hydroxylated monoclinic HfO₂(1̄11) slab with a terminal OH density of 2.3 nm⁻² and a bridging OH density of 2.3 nm⁻², reaction MoCl5 → MoCl4* + Cl* at a full inhibitor layer of aniline (bound by aniline + OH* → C6H6N* + H2O; 4.6 per nm²), in-plane cell area 1.31 nm²
functional: rev-vdW-DF2//r²SCAN+rVV10
remark: not checked against measurements; from a constrained structure, not a true saddle
transition-state energy (relative to the separated reactants): 5.62 eV
activation barrier (from the adsorbed state): 6.16 eV
shift of the transition-state energy by the inhibitor (inhibited less uninhibited surface, each at its best site): 8.09 eV